Within ωB97M-V/SMD//B3LYP-D4, H2O2-mediated cleavage of the Ge–N bond in aqueous solution (O–O bond preserved, oxidised germanium nitride surface modelled as a GeF3-NH2 cluster) (3 further explicit waters, etchant at 1 mol/L, associative path) (remark: this method missed its lab check) is found to have a ΔE‡_elec(gas) contribution to ΔG‡ (25 °C) of -9.1 kJ mol⁻¹, a ΔΔG‡_solv (continuum model, 25 °C) of 98.0 kJ mol⁻¹, a ΔZPVE term in ΔG‡ (25 °C) of -6.4 kJ mol⁻¹, a ΔH‡_thermal (25 °C, excl. ZPE) of -3.7 kJ mol⁻¹ and a −TΔ‡S (25 °C) of 6.5 kJ mol⁻¹.
Within HSE06, Cl on O's site in amorphous In-Ga-Zn oxide (In:Ga:Zn = 1:1:2) (at an O site originally bonded to Ga at 1.90 Å, Zn at 2.08 Å, In at 2.09 Å, Zn at 2.25 Å) (remark: a learned potential made the glass; not checked against measurements; one site in one model; a lower form exists; includes a lasting rearrangement of the glass) is found to have a Fermi level, counted upwards from the conduction band minimum, at which the ion takes two electrons and parts into a neutral O vacancy and a distant ion (charge +1) of -0.02 eV.
Se substituted for the threefold N of a dangling bond backed by two Ga and one Al, near the interface of Si3N4 with the polar faces of Al0.25Ga0.75N (1.1 Å into the Al0.25Ga0.75N from interface 2, the N face, (000-1), of Al0.25Ga0.75N against Si3N4) was studied in HISS (remark: one site in one model; one charge is only metastable; includes a wider rearrangement of the stack; the carrier is trapped on other atoms nearby; the same calculation in HSE06 missed its lab check), where its E(0/-1) − EV, with EV of Al0.25Ga0.75N equals 5.00 eV.
Ca migration by the vacancy mechanism in Ti2CN (I41/amd) (an ordered alloy, on Ti's site, paired with a vacancy of Ti) was studied in r2SCAN (remark: this method missed its lab check; diffusion in real samples may be far faster), where its activation energy for diffusion including the vacancy formation energy relative to bulk titanium equals 10.03 eV.
Within PBEsol with a finer k-mesh on r²SCAN+rVV10 geometries, a shorted capacitor of polar (Pca21) ZrO2 (001) between Ti-ended TiN(111) electrodes (8 cation planes thick, rock-salt TiN strained to fit the film, abrupt single-domain model, polarization counted from cubic fluorite, with 1/2 O removed and 1/2 N added for each outermost cation at its top interface, polarized away from the top interface) (remark: the same calculation in HSE06 missed its lab check; a band edge is near the Fermi level in r2SCAN+rVV10, so carriers may spill into the film; electrons in the film probably pin an interface's barrier) is found to have an electron barrier height for polarization directed away from the interface of 0.82 eV, an EC − EF at the interface that the polarisation points towards of 0.23 eV, a Schottky barrier for holes ΦBp (P away from the contact) of 3.04 eV and a hole barrier Φh at the interface with positive bound polarization charge of 3.63 eV.
An In atom (bonded to 5 O at 2.05 to 2.34 Å and 1 F at 2.32 Å; bonded to the added F; 3.3 Å into the amorphous In3GaZn2O8 from the interface) at an O vacancy with added F (charge +1; 2.8 Å into the amorphous In3GaZn2O8 from the interface) in a stack of amorphous HfO2 on an amorphous In3GaZn2O8 substrate was studied in HSE06 ΔSCF (remark: atoms' shifts narrowly missed their lab check; one small model of the interface), where its In 3d BE shift (reference: mean peak position inside the amorphous In3GaZn2O8, defect absent) equals 0.47 eV.
one C atom on free-standing graphene with a six-atom hole (one ring) whose 6 rim atoms each carry one H was studied in HSE06-D3(BJ) on r²SCAN+rVV10 geometries (remark: r2SCAN+rVV10 missed the one such barrier measured; a lower site may be missing; only between two bound sites, not for getting free; leaving the opening costs more; changing places with one of the sheet's atoms may be far easier; partly strain, at r2SCAN+rVV10's lattice constant), where its activation energy for crossing the sheet from the site where it lands equals 1.85 eV.
La on Al's site next to Mg on Al's site in alpha-Al2O3 (R-3c) (charge 0, spin 1/2, about C1 symmetry, nucleus: La with 10 O at 2.14 to 3.01 Å, part of the defect, 4.1 Å from the atom with the most spin) was studied in PBEsol on HSE06 geometries (remark: the isotropic part lacks core polarization), where its ¹³⁹La isotropic hyperfine coupling constant equals 3.10 MHz and its ¹³⁹La dipolar hyperfine term A_dip (A∥ = A_iso + 2A_dip) equals 73.3 MHz.